First-principles data

| crystal | case | theory | remark | (0/-1) charge transition level above the VBM of In$_{0.5}$Ga$_{0.5}$As [eV] | (-1/-2) charge transition level above the VBM of In$_{0.5}$Ga$_{0.5}$As [eV] |
|---|---|---|---|---|---|
| As dangling bond (backed by one Al, one Ga and one In) with added F near the interface of Al2O3 on As-terminated In0.5Ga0.5As(001) | 1.1 Å into the In0.5Ga0.5As from interface 1, the upper As-terminated (001) face of In0.5Ga0.5As against Al2O3 | HSE06 | one site in one model; one charge is only metastable; a lower structure may be missing; the passivant doesn't stay bonded at the defect; the defect moves or rebonds away from this site; this method missed its lab check | 0.79 | 1.01 |